First-principles data

compound	space group	system	theory	remark	result
hexagonal TaHfInC (tantalum hafnium indium carbide)	P$\bar{6}$m2	-	r2SCAN	-	density of states within about 0.2 eV of the Fermi level 0.301 states/eV per atom
tetragonal CsSrAs (cesium strontium arsenide)	P4/nmm	-	N12-SX	-	calculated smallest direct gap 1.771 eV
orthorhombic InGa$_{2}$P$_{3}$ (indium gallium phosphide)	Pmm2	-	WC	doubtful: it includes the strain energy of another functional's geometry	formation energy -0.31 eV/atom
Ag2ZnSiSSe3	Cm	-	PET-OMat-S (machine-learned potential)	without LO-TO splitting	highest zone-center phonon 441 cm-1
rhombohedral Ta$_{2}$MoN$_{3}$ (tantalum molybdenum nitride)	R32	+1% uniaxial strain along [0001]	PBEsol	-	lowest optical phonon at the zone centre (negative if imaginary) 200.0 cm⁻¹
orthorhombic BaSrH$_{2}$N$_{2}$	Amm2	-	PBEsol	-	volume 16.2 Å³/atom
orthorhombic LaCuAl intermetallic	Imm2	-	PET-OMat-S (machine-learned potential)	-	formation energy -0.36 eV/atom
orthorhombic RbKAuP (rubidium potassium gold phosphide)	Ama2	-	LDA	-	calculated band gap 0.78 eV
rhombohedral Zr$_{3}$TaC$_{2}$N$_{2}$	R$\bar{3}$m	+1.5% biaxial strain in the (0001) plane	r2SCAN+D3(BJ)-ATM	-	calculated band gap 0.00 eV
triclinic AuSeH	P$\bar{1}$	-	SCAN+rVV10	-	formation energy -0.07 eV/atom
VAuAl	Cmcm	-	PBEsol+DMFT	-	calculated band gap 0.00 eV
rhombohedral TaNbCuAl$_{3}$ intermetallic	R3m	+1% uniaxial strain along [1-100]	PBEsol	-	volume 14.9 Å³/atom
rhombohedral BaNiF$_{6}$ (barium nickel fluoride)	R$\bar{3}$m	-	r2SCAN+rVV10	-	formation energy -2.82 eV/atom
orthorhombic BaZnAuGa$_{2}$ intermetallic	Imm2	on the lattice of BaMgAuGa2	r2SCAN	-	resistivity at 300 K 54.7 μΩ cm
TaRh	P4/mmm	-	PBEsol	-	lowest optical phonon at the zone centre (negative if imaginary) 139.1 cm⁻¹; resistivity from phonons at 300 K (in the basal plane) 13.18 μΩ cm; resistivity from phonons at 300 K (along c) 11.55 μΩ cm; electron-phonon coupling constant λ 0.657; electrons' mean free path at 300 K 6.131 nm
rhombohedral CdAlSbSe	R3m	-	r2SCAN	-	elastic Debye temperature 239.7 K